Calculated properties

- amorphous In-Zn oxide (In:Zn = 1:2), Zn atom (bonded to 4 O at 1.95 to 1.98 Å), defect-free, quenched sample 4: LAK on r²SCAN geometries (remark: such values missed their lab check; a learned potential made the glass) quadrupole coupling C_Q of ⁶⁷Zn -10.2 MHz
- amorphous Ga-Zn oxide (Ga:Zn = 1:1), Zn atom (bonded to 5 O at 1.92 to 2.36 Å), defect-free, quenched sample 4: LAK on r²SCAN geometries (remark: such values missed their lab check; a learned potential made the glass) quadrupole coupling C_Q of ⁶⁷Zn 16.8 MHz
- amorphous InZnO_x (In/Zn = 1/3), Zn atom (bonded to 4 O; 3.74 Å from the defect) at interstitial H (charge -1; as H on metal; nearest metals Zn at 1.6 Å, In at 1.9 Å, Zn at 2.7 Å, Zn at 3.0 Å and Zn at 3.1 Å): r²SCAN (remark: such values missed their lab check; a learned potential made the glass; usually not the lowest form at this charge) quadrupole coupling C_Q of ⁶⁷Zn -30.2 MHz, field-gradient asymmetry η 0.76
- amorphous GaZnO_x (Ga/Zn = 1/5), Zn atom (bonded to 3 O; 3.77 Å from the defect) at an O vacancy (charge +2; the missing O was bonded to 4 Zn; nearest metals Zn at 2.1 Å, Zn at 2.4 Å, Zn at 2.6 Å, Zn at 3.0 Å and Ga at 3.2 Å): r²SCAN (remark: such values missed their lab check; a learned potential made the glass; includes a lasting rearrangement of the glass) quadrupole coupling C_Q of ⁶⁷Zn 54.2 MHz, field-gradient asymmetry η 0.15
- amorphous In-Zn oxide (In:Zn = 1:5), Zn atom (bonded to 3 O; 3.45 Å from the defect) at an O vacancy (charge +2; the missing O was bonded to 4 Zn; nearest metals Zn at 1.9 Å, Zn at 2.2 Å, Zn at 2.5 Å, Zn at 2.5 Å and Zn at 3.3 Å): HSE06 on r²SCAN geometries (remark: such values missed their lab check; a learned potential made the glass) quadrupole coupling C_Q of ⁶⁷Zn 53.8 MHz
- amorphous GaZnO_x (Ga/Zn = 1/2), Zn atom (bonded to 4 O; to 3 O without the defect; 3.81 Å from the defect) at an O vacancy holding one H (charge +1; as H on metal; the missing O was bonded to 1 Ga and 3 Zn; nearest metals Ga at 1.9 Å, Zn at 2.0 Å, Zn at 2.5 Å, Zn at 2.6 Å and Zn at 3.5 Å): r²SCAN (remark: such values missed their lab check; a learned potential made the glass) quadrupole coupling C_Q of ⁶⁷Zn -19.9 MHz, field-gradient asymmetry η 0.86
- amorphous GaZnO_x (Ga/Zn = 2/1), Zn atom (bonded to 4 O at 1.89 to 2.00 Å), no defects, quench #8: r²SCAN with semicore states (remark: such values missed their lab check; a learned potential made the glass; the sign means little, as η is near 1) quadrupole coupling C_Q of ⁶⁷Zn 20.8 MHz
- amorphous In-Ga-Zn oxide (In:Ga:Zn = 1:3:6), Zn atom (bonded to 5 O; 3.38 Å from the defect) at an O vacancy (charge +2; the missing O was bonded to 2 Ga and 1 Zn; nearest metals Ga at 2.0 Å, Zn at 2.5 Å, Zn at 3.1 Å, Ga at 3.2 Å and Zn at 3.4 Å): LAK on r²SCAN geometries (remark: such values missed their lab check; a learned potential made the glass; includes a lasting rearrangement of the glass) quadrupole coupling C_Q of ⁶⁷Zn -17.6 MHz
- amorphous InGaZnO4 (a-InGaZnO4), Zn atom (bonded to 4 O; 2.45 Å from the defect) at an O vacancy (charge +2; the missing O was bonded to 1 In, 1 Ga and 2 Zn; nearest metals Zn at 1.9 Å, Ga at 2.0 Å, Zn at 2.4 Å, In at 2.5 Å and Ga at 3.2 Å): LAK on r²SCAN geometries (remark: such values missed their lab check; a learned potential made the glass) quadrupole coupling C_Q of ⁶⁷Zn -27.7 MHz